Simulation summary

Crystal  Symmetry  Theory  Shear modulus [GPa]  Young's modulus (Y) [GPa]
Rb2Nb5O8  P4/mmm, no. 123  DFT (r2SCAN)  83  200
GeSi7  I-42m, no. 121  DFT (r2SCAN)  67  163